First-principles data

At the LAK on r²SCAN geometries level, an O atom (bonded to 1 In, 1 Ga and 1 Zn; 3.34 Å from the defect) at interstitial H (charge -1; as H on metal; nearest metals Zn at 1.8 Å, In at 2.0 Å, In at 2.4 Å, Ga at 2.7 Å and Ga at 2.7 Å) in amorphous InGaZnO4 (cooled at 3 K/ps) (remark: such values missed their lab check; a learned potential made the glass; usually not the lowest form at this charge) shows a ¹⁷O NMR quadrupolar coupling parameter C_Q of 4.26 MHz.
According to r²SCAN+rVV10, h-BN-like Al$_{0.67}$Sc$_{0.33}$N with 8.33% B substitution on the cation sublattice, layers constrained to be planar (clamped to the wurtzite phase's (0001) plane at -3% biaxial strain, one quasi-random Al28Sc16B4N48 cell) (remark: the same calculation in HSE06 missed its lab check) has a calculated bandgap energy (counting any defect levels) of 2.55 eV.
At the r²SCAN on r²SCAN+rVV10 geometries level, the reaction Si-O + H2O → Si-OH + H-O of one molecule with one Si-O bond in amorphous La2Si2O7 (at one 1.61 Å bond picked for a low transition state, with the attacked Si bonded to 4 O, and the leaving O to 1 Si and 2 La at angles of 115° and 144° to the bond) (remark: barely checked against measurements; a learned potential made the glass; other bonds change too; probably about 0.2 eV too low, to judge by coupled cluster on molecules; the search is unsure in glasses with a metal; the highest of 2 saddles; the attacked bond doesn't fully break) shows a barrier height ΔE‡ relative to the infinitely separated molecule and glass of 0.30 eV.
According to transition-state theory on optB88-vdW//r²SCAN+rVV10, the reaction Si-H* + PH3 → Si-PH2* + H2 on Si(110) covered by a monolayer of hydrogen (one atom bound to each uppermost Si) (1.25 nm² cell, gas at 10 Pa) (remark: r2SCAN+rVV10 missed its lab check on sticking probabilities; with estimated vibrations) has an Arrhenius activation energy of the surface reaction starting from the adsorbed state at 250 °C of 2.06 eV, a common logarithm of the forward reaction rate coefficient (per second, from the adsorbed state) at 250 °C of -8.9, a log k$_{b}$ (base 10, backward reaction, s⁻¹) at 250 °C of -7.1 and a log10 of the reactive sticking coefficient at 250 °C of -21.4.
At the transition-state theory on r²SCAN+rVV10 level, one Xe atom on free-standing monolayer h-BN with a triangular nine-atom hole (six B and three N) whose 9 rim atoms each carry one H (remark: not checked against measurements; rough, by a factor of ten or more; no tunnelling) shows a decadic logarithm of the sheet penetration rate (s⁻¹ per opening, from free gas at 1 bar, 25 °C) of -0.4, a log₁₀ of the preexponential factor A in s⁻¹ for crossing the membrane, per opening, from gas at 25 °C and 1 bar of 5.8, a decadic logarithm of the sheet penetration rate (s⁻¹ per opening, from free gas at 1 bar, 400 °C) of 3.2 and a log₁₀ of the preexponential factor A in s⁻¹ for crossing the membrane, per opening, from gas at 400 °C and 1 bar of 6.0.
At the rev-vdW-DF2 level, the band of the Si-O stretch of OH bonded to Mo and Si (mixed with the motion of the slab's own bonds; one mode per cell) at the reacting site after the step Mo(CO)6 → Mo(CO)5* + CO on α-cristobalite SiO$_{2}$(101) with a single-silanol density of 4.9 nm⁻² (1.6 nm² cell) (remark: not checked against measurements; the product may have lower forms) shows an IR intensity per cell with the field normal to the surface of 120 km/mol.
According to r²SCAN ΔSCF on r²SCAN+rVV10 geometries, a surface Si atom (bonded to 3 N, and to C of the adsorbate; 1.4 Å below the adsorbate-free surface's top heavy atom) beside reacted CO (turned into CH2NO (with NH2 from the slab, on Si)) on NH$_{2}$/NH-terminated β-Si$_{3}$N$_{4}$(0001) with 6.0 NH$_{2}$ nm⁻² and 6.0 NH nm⁻² (coverage 0.67 per nm²) (remark: its lab check passed, but had no case like this; other products may be lower) has a BE(Si 2p3/2) relative to E$_{vac}$ of the surface prior to adsorption (single-line experimental calibration) of 104.58 eV, a XPS chemical shift of Si 2p3/2 from the substrate component of -0.09 eV, a ΔBE_initial(Si 2p3/2) vs. substrate peak of -0.14 eV and a final-state contribution to the Si 2p3/2 core-level shift relative to the substrate peak of 0.05 eV.
At the ωB97M-V/SMD//B3LYP-D4 level, the H$_{3}$PO$_{4}$-aided reaction of Si(NHSiH$_{3}$)F$_{2}$-NHSiH$_{3}$ (SiN cluster model) with liquid water to break the Si-N bond (3 further explicit waters, etchant at 1 mol/L, associative path) (remark: this method missed its lab check; ωB97M-V's Si-N barriers are far below those from measured etch rates) shows a Gibbs energy of activation at 25 °C taken as the largest increase from the reactants or any preceding minimum of 64.1 kJ/mol and a decadic logarithm of the Eyring–Polanyi rate per bond in s⁻¹ at 25 °C with etchant at 1 mol dm⁻³ of 1.6.
According to r²SCAN+rVV10, tetragonal (P42/nmc) Hf0.25Zr0.75O2 with Ca on 3.12% of the cation sites and compensating vacancies on 1.56% of the O sites (stress-free, one quasi-random Zr24Hf7CaO63 cell) (remark: this method missed its lab check) has a mean strain-clamped static permittivity, electronic plus ionic of 49.6, a lowest principal static κ at fixed strain of 19.9, a middle eigenvalue of the static dielectric tensor at fixed strain of 60.4 and a maximum principal value of the clamped static dielectric tensor (constant strain) of 68.4.
At the r²SCAN+rVV10 level, the P21/c monoclinic phase of ZrO$_{2}$ with Lu dopants on 3.12% of cation sites and Nb co-dopants on 3.12% (stress-free, one quasi-random Zr30LuNbO64 cell) shows an average Z*$_{Born}$(Lu) of 3.89 e, an average Z*$_{Born}$(Zr) of 5.31 e, an average Z*$_{Born}$(Nb) of 6.24 e and an average Z*$_{Born}$(O) of -2.65 e.
According to TASK on r²SCAN+rVV10 geometries, the short-circuited Pt/KNbO$_{3}$/Pt heterostructure (tetragonal P4mm film, all layers (001)-oriented) (17 cation planes thick, ending in KO, fcc Pt strained to fit the film, abrupt single-domain model) (remark: the same calculation in HSE06 missed its lab check) has an electron SBH at the interface on the tail side of the polarization vector of 1.57 eV, a Φ$_{n}$ (P pointing toward the interface) of 0.63 eV, a hole injection barrier at the electrode from which the polarization points away of 0.87 eV and a φ$_{Bp}$ at the interface where P points from the film into the electrode of 1.81 eV.
According to r²SCAN, NiSi2 (Fm-3m) (remark: not checked against measurements) has a squared free-carrier (Drude) plasma energy of 28.7 eV².
According to r²SCAN, an O atom (neighbours Ga at 1.94 Å (which has 5 O), In at 2.04 Å (3 O), In at 2.29 Å (7 O); 4.13 Å from the defect) at an O vacancy (charge +1; the missing O was bonded to 1 In and 2 Ga; nearest metals Ga at 1.5 Å, Ga at 2.1 Å, In at 2.2 Å, Ga at 3.4 Å and Ga at 3.4 Å) in non-crystalline In-Ga oxide of metal composition In:Ga = 1:2 (remark: not checked against measurements; a learned potential made the glass; this form is never the stable one in HSE06) has an isotropic component of the ¹⁷O hyperfine tensor of -12.2 MHz, a principal value of A(¹⁷O) with the smallest magnitude of -0.6 MHz, an oxygen-17 principal hyperfine parameter A of intermediate magnitude of -1.5 MHz and a principal ¹⁷O HFCC (largest in magnitude) of -34.5 MHz.
According to HSE06 (relaxed in HSE06), a substitutional nitrogen impurity (N_O) in an amorphous oxide of Ga and Zn in the atomic ratio 1:5 (at an O site originally bonded to Zn at 1.89 Å, Zn at 1.94 Å, Zn at 1.96 Å, Zn at 2.19 Å, Fermi level at the conduction band minimum, against ½N2 and ½O2) (remark: a learned potential made the glass; not checked against measurements, and a related check on crystals missed; one site in one model) has a defect formation energy E^f[X^q] for q = +1 of 5.31 eV, a defect formation energy E^f[X^q] for q = 0 of 4.43 eV and a defect formation energy E^f[X^q] for q = -1 of 3.55 eV.
According to r²SCAN+rVV10, the α-MoO$_{3}$(010)-supported Mo_2 cluster (bare support) (lowest form found, unreacted with the surface) (remark: this method missed its lab check) has an energy released per atom when isolated adatoms aggregate into the cluster (positive if exothermic) of 0.37 eV, an energy required to detach a single atom from the cluster onto the bare surface as an isolated adatom of 0.74 eV, an E$_{form}$ per atom (vs. bulk metal) of 0.80 eV and an energy released per atom on forming the adsorbed cluster from free gas-phase atoms (positive if exothermic) of 5.19 eV.
At the harmonic transition-state theory on r²SCAN+rVV10//rev-vdW-DF2 level, the reaction cyclo[CH2CH2CH2CH2CH2CH2CH2CH]* → cyclo[CH2CH2CH2CH2CH2CH2CHCH]* + H* on Ru(0001) (remark: the same calculation in rev-vdW-DF2 missed its lab check on barriers) shows a decadic logarithm of the forward rate coefficient in s⁻¹ at 200 °C of 12.2, a decadic logarithm of the forward rate coefficient in s⁻¹ at 300 °C of 12.4, a decadic logarithm of the forward rate coefficient in s⁻¹ at 400 °C of 12.6 and a log10 of the reverse rate constant in s⁻¹ at 300 °C, per site at unit coverages of 4.7.
According to r²SCAN on r²SCAN+rVV10 geometries, a C atom (bonded to 2 H and 2 C) of intact adsorbed EtCOOH on bare Mo(110) (coverage 0.89 per nm²) has a ground-state Bader charge of C of 0.06 e, a Bader atomic charge q(C) in the core-hole final state, hole charge counted of -1.08 e and a number of electrons gained by the adsorbate on core-hole formation from Bader analysis, which overestimates the charge transfer of 0.48.
At the rev-vdW-DF2 level, the reaction NiCp(NO)* → Ni(Cp)* + NO* on Ni/Si-terminated NiSi(010) (axes b < a < c) (remark: this method puts whole depositions too far uphill) shows a reaction energy E$_{rxn}$, non-interacting separate adsorbates of -0.76 eV.
According to DD-RSH-CAM, I on Ge's site in GeSi3 (P-4m2) (an ordered alloy) (remark: this method missed its lab check) has a (+1/0) CTL above the VBM of 0.80 eV and a (+1/0) CTL below the CBM of 0.09 eV.
At the r²SCAN+rVV10 level, a slab model of the cubic ZrO$_{2}$ (111) surface (Fm-3m, free-standing, 5 cation layers) (at +1.5% biaxial strain, bare, held to its symmetry) (remark: not checked against measurements) shows a bulk energy difference ΔE (equally strained parent crystal minus unstrained monoclinic P21/c) of 152.1 meV per cation.
According to ωB97X-D3(BJ), gaseous Cu(dmap)⁺ (doublet, cation of: (1-dimethylamino-2-propoxo)copper) has a R_Cu–O of 1.790 Å, a R_Cu–N of 1.970 Å and a ∠N–Cu–O of 92 °.
At the transition-state theory on r²SCAN+rVV10 level, the reaction O-[C5H13O2Si]* + Hf(NMe2)4 → O-Hf(NMe2)3* + [C5H13O2Si]NMe2 (Hf(NMe2)4 = tetrakis(dimethylamido)hafnium) at a full inhibitor layer of trimethoxy(propyl)silane (bound by Si(nPr)(OMe)3 + H* → SiC5H13O2* + CH4O; 2.0 per nm²) on amorphous TiO$_{2}$ surface with an OH density of 4.1 nm⁻² (1.46 nm² cell, gas at 10 Pa) (remark: not checked against measurements; from a constrained structure, not a true saddle; one patch of a glass that a learned potential made; with estimated vibrations) shows a log10 of the pre-exponential factor for the reaction from the adsorbed state in s⁻¹ at 250 °C of 9.2 and a common logarithm of the forward reaction rate coefficient (per second, from the adsorbed state) at 250 °C of 1.2.
At the ωB97M-V//ωB97X-D3(BJ) level, the gas-phase dissociative ionization e⁻ + ZnMe(NHMe) → Zn(NHMe) + CH3⁺ + 2 e⁻ (remark: not checked against measurements) shows a minimum energy thermochemically required for the reaction at 0 K of 13.02 eV.
At the TASK on r²SCAN+rVV10 geometries level, the 2H polytype of WSe$_{2}$ (P63/mmc) with tantalum replacing 12.5% of the tungsten (2.0×10²¹ dopant atoms per cm³) (bulk layered crystal, periodic array of neutral dopants, at the undoped r2SCAN+rVV10 lattice, no spin-orbit coupling) (remark: not checked against measurements) shows a ΔE$_{VBM}$ (doped minus undoped, host cores aligned) of 0.210 eV, a band-unfolding weight of the VBM state of 92 %, a Ta character at the top of the valence band of 11 %, a VBM exchange splitting ΔE$_{ex}$ (minority − majority) of 0.031 eV, a conduction-band shift ΔE$_{c}$ relative to the undoped crystal, aligned at the host cores of 0.092 eV and an unfolded weight at the conduction band edge E$_{c}$ of 93 %.
According to r²SCAN molecular dynamics, one impact of a neutral 4 eV Xe atom on clean (111) surface of platinum (incident at 45° from the normal, on a line that passes 1.17 Å from Pt at the top and 1.94 Å from Pt at the top, slab at 0 K, depths below the host's highest atom, negative above it) (remark: one trajectory, not a mean) has a potential energy change at 1.3 fs of -0.07 eV, a potential energy change at 27.2 fs of -0.10 eV, a potential energy change at 53.6 fs of -0.11 eV, a potential energy change at 80.2 fs of 0.03 eV, a potential energy change at 107.7 fs of 0.48 eV and a potential energy change at 137.3 fs of 1.53 eV.
At the r²SCAN level, diffusion of the W self-interstitial along the (114)[1-10] symmetric tilt grain boundary in C11b WSi2 (remark: not checked against measurements; a path might leave an antisite behind) shows an E$_{m}$ along [1-10] of 2.38 eV, an E$_{m}$ along [22-1] of 2.74 eV, a migration barrier along the easiest direction, referenced to bulk of 0.73 eV and a migration barrier in the easiest direction minus the bulk's, plus the segregation energy of -5.32 eV.
At the ωB97M(2)//PBE0-D3(BJ) level, the gas-phase reaction W(O)Et4 → W(O)Et3 + Et shows an enthalpy of bond dissociation at 298 K of 193.1 kJ/mol.
According to r²SCAN+rVV10, the band of the Si-H stretch of SiH bonded to three Ge (mixed with the Si-H stretch of SiH bonded to two Ge and Si; one mode per cell) at the reacting site before the step Si-H* + Hf(NMe2)4 → Si-Hf(NMe2)3* + HNMe2 on Si0.5Ge0.5(100)-(2×1), with one H on each dimer atom (1.2 nm² cell) (remark: not checked against measurements; this method's intensities are noisy on Si and Ge, and weak ones by twofold or more; one random arrangement of the alloy) has an IR intensity per cell with the field normal to the surface of 8.4 km/mol.
At the GGA-PBEsol level, oxygen-deficient La-doped rutile TiO$_{2}$ (4 Ti-site La and 2 O vacancies in 8 f.u.) (lowest arrangement found, stress-free, space group Cc, the ideal rutile cell's axes a ≤ b, single domain at 0 K and fixed strain) (remark: the same calculation in r2SCAN+rVV10 missed its lab check; the rutile cell is probably only metastable; the rutile cell is partly reconstructed; undoped rutile TiO2 comes out much too soft) shows a lowest principal value of the static dielectric constant κ of 19.4, an intermediate principal static dielectric constant of 19.5 and a maximum principal static relative permittivity of 31.4.
At the RPBE-D3//r²SCAN+rVV10 level, TaCl$_{5}$ adsorbed on the clean, buckled-dimer Ge(100)-p(2×2) surface (coverage 0.78 per nm², intact) (remark: the same calculation in r2SCAN+rVV10 missed its lab check) shows an adsorption energy E$_{ads}$ (negative = exothermic) of -1.41 eV.
According to r²SCAN, a Zn atom (bonded to 5 O and 1 H; to 6 O without the defect; 2.04 Å from the defect) at an O vacancy holding two H (charge 0; as two H on metals; the missing O was bonded to 1 Ga and 3 Zn; nearest metals Ga at 1.8 Å, Zn at 2.0 Å, Zn at 2.2 Å, Zn at 2.2 Å and Ga at 3.0 Å) in In-Ga-Zn oxide (amorphous, 1:3:2 metal atomic ratio) (remark: not checked against measurements; a learned potential made the glass; with the core hole its sign may differ) has an initial-state Zn 1s core-level binding energy shift relative to the Zn average in the defect-free film of 0.13 eV and a ΔE$_{B}$(Zn 1s, initial state) with respect to the same site in the defect-free cell of 0.60 eV.
At the ωB97M-V/SMD//B3LYP-D4 level, H$_{3}$O⁺-assisted cleavage of the V–O bond by HF in water for the VO(OH)$_{2}$-OVO(OH)$_{2}$ cluster model of V$_{2}$O$_{5}$ (3 further explicit waters, etchant at 1 mol/L, its parts already together, a path on which the metal first binds the new group) (remark: this method missed its lab check; includes the metal's uptake of water; the metal may hold too few waters; forms with a further bridge, which can be much lower, were left out) shows an electronic energy ΔE of the prereaction complex referenced to the free reactants of -53.8 kJ/mol, a TS1 electronic energy relative to infinitely separated reactants (V-F bond forming, H transferring) of -29.0 kJ/mol, an electronic energy of the first intermediate (bond intact, new non-water ligand on the metal) relative to the separated reactants of -76.9 kJ/mol, a ΔE(TS2, H transfer) relative to separated reactants of -41.9 kJ/mol, an E$_{el}$(INT2) − E$_{el}$(separated reactants) with the bond intact and a new non-H2O ligand on the metal of -48.4 kJ/mol and a relative electronic energy of TS3 (V-O scission, separated reactants set to zero) of -32.9 kJ/mol.